{"formula": "Tb₂Fe₂Si₂C", "sg": "#12", "xc": "r²SCAN", "bulk modulus [GPa]": 108}